- FeB-type zirconium monogermanide, (001) slab, 10.7 Å film: DFT (PBEsol) surface energy 1.58 J/m²
- Ti6BP2 (space group No. 189), (10-10) slab, 11.3 Å film: r2SCAN meta-GGA surface energy 2.40 J/m²
- BaIn4Ge2 (space group No. 136), (001) slab, 11.2 Å film: r2SCAN meta-GGA surface energy 0.42 J/m²
- BaCaCdSb2 (space group No. 36), (100) slab, 4.7 Å film: DFT (PBEsol) surface energy 0.72 J/m²
- MgRhCuSn (space group No. 216), (110) slab, 4.4 Å film: r2SCAN meta-GGA surface energy 0.96 J/m²
- elemental ruthenium, (10-11) slab, 6.1 Å film: HSE06 hybrid DFT (remark: doubtful: it includes the strain energy of another functional's geometry) surface energy 3.41 J/m²
- Sc2Pt4AlGe (space group No. 38), (010) slab, 5.3 Å film: r2SCAN meta-GGA surface energy 1.78 J/m²
- Ta2WMo2 (space group Fmm2), (010) surface, 9.1 Å film: EAM (force field) surface energy 2.21 J/m²
- FePt2Au (space group No. 123), (110) slab, 3.9 Å film: DFT (PBEsol) surface energy 2.07 J/m²
- Pb2TaRuO6 (space group R-3), (11-20) surface, 5.6 Å film: DFT (PBEsol) surface energy 0.81 J/m²
- Sc6As2S (space group No. 12), (010) slab, 5.6 Å film: HSE06 hybrid DFT (remark: doubtful: it includes the strain energy of another functional's geometry) surface energy 1.44 J/m²
- ScNb2B4 (space group No. 71), (010) slab, 8.4 Å film: r²SCAN+rVV10 surface energy 4.15 J/m²
- Ti6CSb2 (space group No. 225), (101) slab, 9.6 Å film: PET-OMat-S (machine-learned potential) surface energy 1.25 J/m²
- Sc3CuZn3Si2 (space group P-62m), (10-10) surface, 22.1 Å film: DFT (PBEsol) surface energy 1.82 J/m²
- LaZnSi (space group P-6m2), (11-20) surface, 10.4 Å film: r2SCAN meta-GGA surface energy 1.35 J/m²
- SrRh2Ga2 (space group I4/mmm), (100) surface, 8.6 Å film: SOGGA (remark: doubtful: it includes the strain energy of another functional's geometry) surface energy 1.54 J/m²
- Y3FeAl3Sn2 (space group No. 189), (10-10) slab, 6.2 Å film: HSE06 hybrid DFT (remark: doubtful: it includes the strain energy of another functional's geometry) surface energy 1.20 J/m²
- NbAuAl (space group No. 187), (11-20) slab, 10.9 Å film: DFT (PBEsol) surface energy 1.85 J/m²
- V2PtNi8 (space group No. 12), (001) slab, 10.8 Å film: WC (remark: doubtful: it includes the strain energy of another functional's geometry) surface energy 3.21 J/m²
- Ir5CuAl4 (space group No. 123), (110) slab, 8.4 Å film: r2SCAN meta-GGA surface energy 2.35 J/m²
- Pd2Al (space group No. 139), (110) slab, 14.5 Å film: DFT (PBEsol) surface energy 1.62 J/m²
- In5N2P3 (space group Cm), (010) surface, 7.8 Å film: DFT (PBEsol) surface energy 0.72 J/m²
- double perovskite La2NiRuO6, (010) slab, 8.5 Å film: DFT (PBEsol) (remark: doubtful) surface energy 1.26 J/m²
- Mo3N2 (space group R-3m), (10-11) surface, 9.8 Å film: r2SCAN meta-GGA surface energy 2.64 J/m²
- NaICl2 (space group No. 194), (10-10) slab, 11.4 Å film: LAK (remark: doubtful: it includes the strain energy of another functional's geometry) surface energy 0.13 J/m²
- NaBaHgBi (space group No. 216), (110) slab, 14.1 Å film: r²SCAN+SOC (remark: doubtful: it includes the strain energy of another functional's geometry) surface energy 0.41 J/m²
- Cu2InSn (space group No. 59), (100) slab, 4.1 Å film: HISS+SOC (remark: doubtful: it includes the strain energy of another functional's geometry) surface energy 0.89 J/m²
- Pb4SnS5 (space group No. 87), (110) slab, 13.1 Å film: WC (remark: doubtful: it includes the strain energy of another functional's geometry) surface energy 0.45 J/m²
- Sc3RuPd2 (space group No. 123), (101) slab, 9.2 Å film: r2SCAN meta-GGA surface energy 1.93 J/m²
- ZnIn2SnSb4 (space group No. 121), (100) slab, 9.6 Å film: DFT-LDA (remark: doubtful: it includes the strain energy of another functional's geometry) surface energy 0.82 J/m²
- IrCu2 (space group No. 164), (0001) slab, 18.8 Å film: DFT (PBEsol) surface energy 2.01 J/m²
- Zr5TiZn6 (space group No. 65), (010) slab, 20.7 Å film: BEEF-vdW (remark: doubtful: it includes the strain energy of another functional's geometry) surface energy 1.75 J/m²